Os(0001)/Ta3N5(110) (pseudobrookite type) interface by r²SCAN+rVV10 → interfacial distance 1.51 Å
hexagonal Tm(0001)/rhombohedral MgPSe3(0001) stack by r²SCAN+rVV10 → minimum atom–atom distance between film and substrate 2.59 Å, interface dipole (ID) -1.77 eV